Computed values

Calculations on the neutral Co vacancy in IrCoNiAl3 (P4mm) (24-site supercell) with DFT-PBEsol yield an average outward breathing displacement of the defect's nearest neighbours of -0.021 Å and a displacement d_max of the most displaced host atom of 0.071 Å.
With DFT-PBE, we obtain for the (110) facet of WGe2 (I4/mmm) (thickness t = 9.4 Å) a density of states N(E) averaged over approximately EF ± 0.2 eV of 0.640 states/eV per atom.
Calculations on Sn3C2Ge (P3m1) with DFT-PBEsol yield a density of states N(E) averaged over approximately EF ± 0.2 eV of 0.255 states/eV per atom.
With DFT-PBEsol, we obtain for the (111) surface of Mg3Sn (Pm-3m) (10.3 Å film) a mean distance to the closest neighbouring atom of 3.124 Å, a geometric slab thickness excluding atomic radii of 7.745 Å and a minimum nearest-neighbour distance of 3.119 Å.